First-principles data

formula	space group	system	method	remark	result	experimental value
hafnon (HfSiO4)	-	Mg_Si defect, 1 out of 6	DSH	-	computed widest gap in the density of states around EF 5.582 eV; total spin moment ms of the cell 2 μ_B; largest local spin magnetic moment μ_spin 0.407 μ_B	undoped HfSiO4 (amorphous): band gap 6.0 eV
VCu3	I4/mmm	-	r2SCAN meta-GGA	-	ρ 8.404 g cm⁻³; mean nearest-neighbor separation 2.493 angstrom; mean interatomic distance between copper and its 12 nearest neighbouring atoms 2.621 angstrom	-
CaRhBi2	No. 129	Cd_Bi defect (8-fold site), 1 out of 16	r2SCAN+SOC	-	DOS within ~0.4 eV of EF 0.605 states/eV per atom	-
Ta2Se	No. 129	Ge_Ta defect (13-fold site), doped with 6.25% germanium	SCAN+rVV10	-	DOS within ~0.4 eV of EF 0.461 states/eV per atom	-
CoIn2O4	Fd-3m	neutral In vacancy, 28-atom cell, from the pure elements	r2SCAN+rVV10	doubtful: it includes the strain energy of another functional's geometry	formation energy 4.91 eV	-
SrMnF6(11-20) surface	No. 166	t_film = 7.1 Å	HISS	-	net spin moment 0.38 μ_B/atom	-
HfWSi	No. 62	In_Si defect, 1 out of 8	r2SCAN meta-GGA	-	lattice constant a 6.965 angstrom; unit-cell parameter b 3.517 angstrom; lattice parameter c 8.244 angstrom; doped-site bond distance d_avg, averaged over the 9 nearest neighbours 2.789 angstrom; lattice volume change on a per-atom basis 2.377 %	-
BaSr3Zn2	No. 12	neutral H_i defect, 36-atom supercell, referenced to the pure elements	PET-MAD-S 1.6 (machine-learned potential)	-	formation energy -0.79 eV	-
MnSe	No. 194	-	DFT (PBEsol)	not the ground state	net spin moment 1.92 μ_B/atom	-
Zr3TiTe8	No. 166	nanosheet, 2-layer slab	r2SCAN+D3(BJ)	-	mean nearest-neighbor separation 2.844 angstrom; vertical height h between the lowest and highest atoms 10.55 angstrom; mean interlayer distance 6.952 angstrom	-
Mg2ZnO3	-	(001)-oriented film, ~13 Å slab cut parallel to the {100} planes of the cubic parent structure	BLYP	-	valence band maximum below the vacuum level 4.64 eV	-
BaMg2N2O8	No. 147	-	r2SCAN meta-GGA	doubtful	orientationally averaged effective hole mass (harmonic average) 6.163 m₀	-
Ru2NiAg	Cmmm	Cu substituting for Ag, 1 in 9	MS-PBEl	-	DOS within ~0.4 eV of EF 1.283 states/eV per atom	-
SrPbAl2O6	No. 225	-	RPA@r2SCAN	-	ΔEf -2.44 eV/atom	-
Zr6FeSb2	No. 189	-	HSE06 hybrid DFT	-	DOS within ~0.4 eV of EF 0.655 states/eV per atom	-
Pt2S3Te	No. 1	-	r2SCAN+D3(BJ)	-	computed energy gap 0.00 eV	-